DFT results

We ran WC on a neutral interstitial O atom in Ba9 Ca2 Sr1 (P4/mmm) (24-atom supercell, elemental reference states) (remark: doubtful: it includes the strain energy of another functional's geometry) and found that its defect formation energy is -4.98 eV.
When substitutional Be on the Sn site in ilmenite CdSnO3 (R-3) (site fraction 1/8) is calculated with optB86b-vdW, the net spin moment of the cell is 1.999 μB and the largest spin moment on one atom is 0.405 μB.
When the (110) surface of CoCu8 (I4/mmm) (10.6 Å film) is calculated with HSE06, the density of states within about 0.2 eV of the Fermi level is 0.237 states/eV per atom, the spin polarisation near the Fermi level is -6.63 % and the largest spin moment on one atom is 1.975 μB.
When Au1 Cs2 H5 (I4mm) is calculated with WC (remark: doubtful: it includes the strain energy of another functional's geometry), the energy of formation is -0.18 eV per atom.
When Al1 As5 B1 Ga3 (010) (Cm) (5.8 Å thick film) is calculated with PBEsol+D3(BJ) (remark: doubtful: it includes the strain energy of another functional's geometry), the surface energy is 1.07 J/m².
We ran LDA on Na2 O2 Sr1 (11-20) (P-3m1) (5.6 Å thick film) and found that its calculated smallest direct gap is 1.558 eV.
When Fe1 Ni1 Pt1 (100) (C2) (8.5 Å thick film) is calculated with PBEsol, the work function is 5.14 eV.
We ran revTPSS on Ag1 C16 Ti15 (Im-3m) and found that its density of states within about 0.4 eV of the Fermi level is 0.205 states/eV per atom.
We ran r²SCAN on ordered Hf0.5Zr1.5S3 (010) (C2/m) (10.7 Å thick film) and found that its work function is 3.99 eV.
When Ga substituting for B in Mg2Ir5B2As (P4/mbm) (1 in 12) is calculated with r²SCAN, the density of states within about 0.4 eV of the Fermi level is 0.281 states/eV per atom.
We ran PBEsol on Mo2 Ti1 (I4/mmm) and found that its density of states within about 0.2 eV of the Fermi level is 0.779 states/eV per atom, its mean Fermi velocity is 4.964 10⁵ m/s, its shear modulus (Hill average) is 94.78 GPa, its Young's modulus (Hill average) is 247.2 GPa, its elastic constant C11 is 413.1 GPa and its elastic constant C12 is 106.6 GPa.
When RhAuCu2 (P4/mmm) is calculated with LDA, the elastic constant C44 is 117.8 GPa.
We ran MACE-MPA-0 (machine-learned potential) on In1 Pt1 Ti1 (P-62m) and found that its shear modulus (Hill average) is 40.68 GPa, its Young's modulus (Hill average) is 111.4 GPa, its elastic constant C11 is 226.2 GPa, its elastic constant C12 is 143.0 GPa, its elastic constant C13 is 117.3 GPa and its elastic constant C33 is 138.8 GPa.
We ran PBEsol on neutral antisite Sb on the Te sublattice (6-fold site) in a sheet of Bi2 Sb2 Se3 Te3 (20-atom supercell, elemental reference states) (remark: doubtful) and found that its defect formation energy is 1.19 eV.
When Ir4 Pt1 V5 (110) (P4/mmm) (7.7 Å thick film) is calculated with vdW-DF3-opt1, the calculated band gap is 0.00 eV.
When a (100) film of PdAuAg (about 9 Å thick (on the ordered crystal's own axes)) is calculated with rev-vdW-DF2, the work function is 5.25 eV.